1. tetragonal Ag2GaAlSe4 (I-42m, No. 121): r2SCAN meta-GGA volume 24.7 Å³ per atom